{"compound": "triclinic C9H16B10N2", "space_group": "#2", "method": "r2SCAN+SOC", "SOC-corrected r2SCAN band gap [eV]": 4.03}
{"compound": "tetragonal Y2PtAu3Al4", "space_group": "#115", "method": "DFT (r2SCAN)", "volume per atom [Å^3/atom]": 19.2}
{"compound": "ScZrPd6", "space_group": "P4/mmm", "method": "DFT (r2SCAN)", "bare Drude plasma energy [eV]": 3.91, "unscreened plasma energy (minimum over polarisation directions) [eV]": 3.64, "energy of the lowest-lying plasmon [eV]": 9.19, "solar absorptance αs (opaque) [%]": 45, "fraction of daylight transmitted by a 10-nm-thick film [%]": 8, "spectral extent of optical hyperbolicity [eV]": 0.00}
{"compound": "monoclinic Ca3Mg2Ga4", "space_group": "#12", "method": "DFT (r2SCAN)", "CIE L*": 81, "a* (CIELAB colour)": -2, "CIE 1976 b* coordinate": 2, "chroma C*": 2}
{"compound": "cubic Pt2B", "space_group": "#225", "method": "DFT (r2SCAN)", "mean atoms-in-molecules (AIM) charge on Pt [e]": -0.21, "mean atoms-in-molecules (AIM) charge on B [e]": 0.41}
{"compound": "HfIn2", "space_group": "Pnma", "method": "DFT (r2SCAN)", "average atomic basin volume of hafnium from Bader analysis [Å3]": 18.3, "average atomic basin volume of indium from Bader analysis [Å3]": 23.7}
{"compound": "MgAl2Si6O16", "space_group": "P1", "method": "r2SCAN shifted to the HSE06 gap", "RI (long-wavelength limit)": 1.46, "high-frequency dielectric constant": 2.14, "refractive index at a wavelength of 589 nm": 1.47, "zero-frequency electronic birefringence Δn(0)": 0.017, "optical birefringence at 589 nm": 0.018, "constringence": 81}
{"compound": "monoclinic Cs2Sb3O8", "space_group": "#12", "method": "DFT (r2SCAN)", "calculated electronic band gap Eg with SOC included [eV]": 0.00}
{"compound": "rhombohedral BaCa6V4O17", "space_group": "#166", "method": "DFT (r2SCAN)", "basal-plane hole effective mass [m_e]": 45}
{"compound": "cubic SrBe13", "space_group": "#226", "method": "DFT (r2SCAN)", "DOS(EF) [per eV per atom]": 0.10}
{"compound": "monoclinic K2CaCu6O2(AsO4)4", "space_group": "#5", "method": "r2SCAN+U", "3p orbital population per K atom (occupied states)": 6.0, "potassium 3p band centre (filled states only, valence band top at zero) [eV]": -12.36, "3d orbital population per Cu atom (occupied states)": 9.2, "copper 3d band centre (filled states only, valence band top at zero) [eV]": -3.57, "4s orbital population per As atom (occupied states)": 0.5, "arsenic 4s band centre (filled states only, valence band top at zero) [eV]": -9.18}
{"compound": "tetragonal SrMgAlSn2", "space_group": "#119", "method": "DFT (r2SCAN)", "DOS(EF) [per eV per atom]": 0.32}